Simulation summary

| compound | symmetry | method | result |
|---|---|---|---|
| MgZn2-type Mo2Ni3Si | - | r2SCAN | density 9.11 g/cm³; energy above competing phases -53 meV/atom; cohesive energy 5.33 eV/atom; states at Fermi level 0.71 per eV per atom |
| cubic Lu4Bi3 | I-43d | PBEsol | volume 26.7 Å³/atom |
| orthorhombic Lu2BiO4Cl | Cmcm | PBE | density 8.53 g/cm³; energy above competing phases 93 meV/atom; cohesive energy 5.68 eV/atom |
| monoclinic Al(CO3)(OH) | Cc | HSE06 | net magnetic moment 0.00 μB/atom |